Calculated properties

1. AlIn2P2As in Cm: PBE+D3(BJ)+SOC (remark: doubtful: it includes the strain energy of another functional's geometry) ΔH_mix relative to In3P2As (Cm) and Al3P2As (Cm) 12.63 meV per atom